Crystal & Case & Theory & Remark & +2/+1 trap level above the Si₀.₅Ge₀.₅ valence band edge [eV] & +2/0 trap level above the Si₀.₅Ge₀.₅ valence band edge [eV] & +1/0 trap level above the Si₀.₅Ge₀.₅ valence band edge [eV] \\
\hline
O vacancy with added 2 F near the interface of SiO2 on Si0.5Ge0.5(001) strained to Si & distance from interface 1 into the Si₀.₅Ge₀.₅: 0.3 Å & TASK & one site in one model; one charge is only metastable; the same calculation in HSE06 missed its lab check & -0.44 & -1.07 & -1.69 \\